Compound	Symmetry	System	Theory	Remark	Result
Eu5Au2Bi	I4/mcm	-	PBE+U	-	volume 34 Å³ per atom
TiNbO4	P-4m2	-	PW91	-	D(E) averaged from about 0.2 eV below to about 0.2 eV above E_F 0.689 states/eV per atom; near-E_F spin polarization 86.68 %; largest on-site spin moment 0.469 Bohr magnetons
Hf5S6Se2Te2	Cm	+2% uniaxial strain along [100]	PBE+D3(BJ)	-	lattice parameter along the a axis 22.32 Å; lattice parameter b 3.663 Å; c-axis length 9.108 Å; mass per unit volume 6.872 g/cm³; mean NN distance 2.586 Å; minimum first-shell coordination distance d_min of Hf 2.507 Å
BaSrZr2O6	Fm-3m	-	DFT (LDA)	-	average electron effective mass 0.47 m0
SnCuO2	-	2D sheet, -0.8% uniaxial strain along a shortest lattice vector	DFT-PBE	doubtful	D(E) averaged from about 0.2 eV below to about 0.2 eV above E_F 0.234 states/eV per atom
WMoCo3Ru3	P-6m2	at 10 GPa	DFT-PBE	-	volume change -3.207 %
Ta3NbO10	Pm	-	DFT-PBE	-	directional harmonic mean hole mass ⟨1/m_h*⟩⁻¹ 2.008 m0
TaTi2MoCN3	P3m1	-	DFT-PBE	-	net spin moment 0.2 μB/atom
In2AlGaN4	Cm	-1% biaxial strain in the (100) plane	DFT-PBEsol	-	directional harmonic mean hole mass ⟨1/m_h*⟩⁻¹ 0.305 m0; E(ε) − E(0) 2.734 meV atom⁻¹; average in-plane stress (tensile positive) -3.307 GPa
TaMoP2Cl2	P-6m2	at 2 GPa	vdW-DF	-	volume 19 Å³ per atom
Zn3GeO4	R3m	+1% biaxial strain in the (0001) plane	rev-vdW-DF2	-	lattice parameter along the a axis 3.403 Å; c-axis length 30.44 Å; mass per unit volume 5.431 g/cm³; mean NN distance 1.996 Å; minimum first-shell coordination distance d_min of O 1.973 Å; longest O–neighbour distance in the first coordination sphere 2.051 Å
Mg4ZrSiO8	C2/m	-	DFT-PBE	-	computed energy band gap 3.1 eV